Calculated properties

Within r2SCAN, tetragonal Sr3Sc2O5S (space group No. 123) (+2.25% biaxial strain in the (001) plane) is found to have a computed minimum direct band gap of 3.920 eV.